HSE12 run on Cr1 Ga1 Pd14 (P4/mmm, No. 123), neutral boron in an interstitial position, supercell of 32 atoms finished: N(E) within ~0.4 eV of E_F = 0.403 states/eV per atom, spin polarization P close to the Fermi level = 35.25 %, maximum spin magnetic moment on a single atom = 3.643 μB
GGA-PBEsol run on Cr3GaN (R-3m) finished: N(E) within ~0.4 eV of E_F = 1.044 states/eV per atom
r²SCAN run on As3 Ni4 Y2 Zn1 (P-4m2, No. 115), neutral yttrium vacancy, supercell of 30 atoms finished: N(E) within ~0.4 eV of E_F = 0.570 states/eV per atom
HSE run on Ir2 Pu1 (Fd-3m, No. 227) (remark: doubtful: the cells may be in different spin or electronic states, so their differences needn't come from the stated change) finished: N(E) within ~0.4 eV of E_F = 1.030 states/eV per atom, spin polarization P close to the Fermi level = 60.60 %, maximum spin magnetic moment on a single atom = 4.746 μB
GGA-PBEsol run on Ba2 Ir1 Lu1 O6 (Fm-3m, No. 225), platinum substituting for iridium, 1/4 substitution finished: N(E) within ~0.4 eV of E_F = 0.339 states/eV per atom, spin polarization P close to the Fermi level = -37.55 %, cell spin magnetic moment = 6.991 μB, maximum spin magnetic moment on a single atom = 0.985 μB
r²SCAN run on ordered W0.5Mo0.5Si (P4mm, No. 99), neutral molybdenum vacancy, supercell of 32 atoms finished: N(E) within ~0.4 eV of E_F = 0.350 states/eV per atom
MS0 run on Ca2 Pd3 Sn2 (R3m, No. 160), sodium substituting for calcium (11-fold site), dopant: Na, 25% finished: N(E) within ~0.4 eV of E_F = 0.450 states/eV per atom
DFT-LDA run on MgIrP (P21/c) finished: N(E) within ~0.4 eV of E_F = 0.223 states/eV per atom
vdW-DF run on Cu2 La3 Ni7 (C2/m, No. 12), silver substituting for nickel (6-fold site), 1/21 substitution finished: N(E) within ~0.4 eV of E_F = 0.668 states/eV per atom
r²SCAN run on C3 Ge2 N3 Zr8 (P-3m1, No. 164), neutral carbon antisite on the nitrogen site (site 2 of 2), supercell of 48 atoms finished: N(E) within ~0.4 eV of E_F = 0.278 states/eV per atom
vdW-DF-C09 run on ordered Fe3Ga0.5Al0.5 (P4/mmm, No. 123) finished: N(E) within ~0.4 eV of E_F = 0.703 states/eV per atom, spin polarization P close to the Fermi level = -19.55 %, maximum spin magnetic moment on a single atom = 2.293 μB
optB86b-vdW run on Al2 In3 Te6 Y1 (C2/m, No. 12) finished: N(E) within ~0.4 eV of E_F = 0.240 states/eV per atom
HISS run on MgNiAu6 (P4/mmm), Ag substituting for Ni, 1 in 4 finished: N(E) within ~0.4 eV of E_F = 0.260 states/eV per atom
HSE run on TaSiC2 (Cm), Ge substituting for Si (site 1 of 2), 1 in 12 finished: N(E) within ~0.4 eV of E_F = 0.249 states/eV per atom
GGA-PBEsol run on Rh1 Si3 Y2 (P6_3/mmc, No. 194), lutetium substituting for yttrium (next to 12 Si), 1/8 substitution finished: N(E) within ~0.4 eV of E_F = 0.309 states/eV per atom
r²SCAN run on Ba2 Bi1 N1 Rh1 (P4/mmm, No. 123), boron substituting for nitrogen, 1/6 substitution finished: N(E) within ~0.4 eV of E_F = 0.487 states/eV per atom
MS1 run on Ir1 Li5 O4 (C2/m, No. 12) finished: N(E) within ~0.4 eV of E_F = 0.236 states/eV per atom, spin polarization P close to the Fermi level = -82.51 %, maximum spin magnetic moment on a single atom = 1.345 μB
r²SCAN run on SrLaAg10 (Pmmm), neutral La interstitial, 24-atom cell finished: N(E) within ~0.4 eV of E_F = 0.536 states/eV per atom
GGA-PBEsol run on C1 Co1 La2 Pd1 (P4/mmm, No. 123), silver substituting for palladium, 1/6 substitution finished: N(E) within ~0.4 eV of E_F = 0.559 states/eV per atom
r²SCAN run on Ga2Al6N4SbAs3 (Cm) finished: N(E) within ~0.4 eV of E_F = 0.201 states/eV per atom
HSE12s run on Co1 Pt1 W2 (I4/mmm, No. 139) finished: N(E) within ~0.4 eV of E_F = 0.414 states/eV per atom
r²SCAN run on Mg4 Ni1 Rh1 (I422, No. 97) finished: N(E) within ~0.4 eV of E_F = 0.436 states/eV per atom
GGA-PBEsol run on YAuGa6 (P4/mmm), neutral Au vacancy, 32-atom cell finished: N(E) within ~0.4 eV of E_F = 0.288 states/eV per atom
r2SCAN-L run on Ca3 Cu4 Ga4 (I-43m, No. 217) finished: N(E) within ~0.4 eV of E_F = 0.446 states/eV per atom
MS-B86bl run on B2 CaCd finished: N(E) within ~0.4 eV of E_F = 0.636 states/eV per atom
AM05 run on Zr6TiBi2 (P-62m) finished: N(E) within ~0.4 eV of E_F = 0.831 states/eV per atom
HSE run on Ge2Si3C3 (Pm), Al substituting for C (site 1 of 3), 1 in 12 finished: N(E) within ~0.4 eV of E_F = 0.080 states/eV per atom
r²SCAN run on K1 Ni2 Se2 (I4/mmm, No. 139) finished: N(E) within ~0.4 eV of E_F = 1.077 states/eV per atom
GGA-PBEsol run on Se8 Sn1 Ta1 Zr2, isolated sheet finished: N(E) within ~0.4 eV of E_F = 0.269 states/eV per atom
r2SCAN+SOC run on Al1 Ge7 Zr4 (C2, No. 5), neutral germanium vacancy (site 1 of 5), supercell of 48 atoms finished: N(E) within ~0.4 eV of E_F = 0.280 states/eV per atom
optB88-vdW run on NbVInC (P-3m1), Mo substituting for Nb, 1 in 8 (remark: doubtful: the average over energy may be far from the value at the Fermi level itself, and can even change the other way) finished: N(E) within ~0.4 eV of E_F = 0.617 states/eV per atom
vdW-DF run on Fe1 Ti3 (C2/m, No. 12) finished: N(E) within ~0.4 eV of E_F = 1.044 states/eV per atom